DFT results

RPBE//rev-vdW-DF2 run on the reaction C2H5* → C2H4* + H* on Si/Ti-terminated C54-TiSi2(131) (axes a < b < c) (remark: not checked against measurements) finished: reaction energy (each species adsorbed separately) = 0.28 eV
optB88-vdW//rev-vdW-DF2 run on CH3C(O)2CHC(CH)O* → CH3C(O)2CHC(C)O* + H* on Ir(100) (remark: not checked against measurements) finished: reaction energy (each species adsorbed separately) = 0.08 eV
r2SCAN on r2SCAN+rVV10 geometries run on Zr2Al2O7 (amorphous), reaction Al-O + H2 → Al-H + H-O of one molecule with one Al-O bond, single site picked for low TS energy, d(Al–O) = 1.86 Å, attacked Al coordination 5 O, leaving O coordination 2 Al + 2 Zr, angles to the bond at that O = 90°, 132°, 140° (remark: the same calculation in r2SCAN+rVV10 missed its lab check on reaction energies; a learned potential made the glass; other bonds change too; the search is unsure in glasses with a metal) finished: reaction energy (from the free gas and the empty glass, negative if favourable) = 0.89 eV
r2SCAN+rVV10//rev-vdW-DF2 run on the reaction Co(cyclo[CCHCHCHCH])* → Co* + cyclo[CCHCHCHCH]* on Co/Si-terminated CoSi2(110) (remark: this method puts whole depositions too far uphill) finished: reaction energy (each species adsorbed separately) = -0.32 eV